First-principles data

AlMoN2Ta2 (space group P2_1/m), Al_Ta^0 (site 2 of 2), 24-atom cell; DFT-LDA; mean density of states in a window of roughly ±0.4 eV centred on EF: 0.266 states/eV per atom
BaCd6N6Sr2 (space group P-31m); GGA-PBEsol; mean atomic volume: 17 Å3/atom
Cd3S2Se4Zn3 (space group Pm); HSE06 hybrid DFT; calculated band gap: 1.8 eV
Br2ClHK4 (space group P2/m), S_Cl, 1 in 4; HSE06 hybrid DFT (remark: doubtful: differences from other cells or methods may come from unequal k-meshes, smearings or other settings); largest on-site spin moment: 0.851 Bohr magnetons
AlCa2Ga3Ir4 (space group P-4m2), V_Ca^0, 30-atom cell; r2SCAN meta-GGA; mean density of states in a window of roughly ±0.4 eV centred on EF: 0.401 states/eV per atom
As2HfMn4 (space group P4_2/mnm), (1 0 0) slab, 10.4 Å film; rev-vdW-DF2 (remark: doubtful); mean density of states in a window of roughly ±0.2 eV centred on EF: 0.857 states/eV per atom; spin polarisation near the Fermi level: -10.83 %; largest on-site spin moment: 3.334 Bohr magnetons
GaYb (space group Pm-3m), (1 1 0) slab, 7.5 Å film; r2SCAN meta-GGA; work function: 3.7 eV
AlLaPt4Zn2 (space group R-3m), (10-10) slab, 3.7 Å film; r2SCAN meta-GGA; work function: 3.5 eV
Ca4GeTe5 (space group I4); DFT-LDA; formation energy from the elements: -1.4 eV/atom
CsNaHgTe2 (space group I-4m2); HISS+SOC; calculated band gap: 1.1 eV
Al4CoCu2 (space group R-3m), (11-20) slab, 6.9 Å film; SevenNet-0 (machine-learned potential); surface energy: 1.3 J/m^2
Co5Ga6Mn (space group Immm), (0 0 1) slab, 12.0 Å film; r2SCAN meta-GGA; work function: 4.6 eV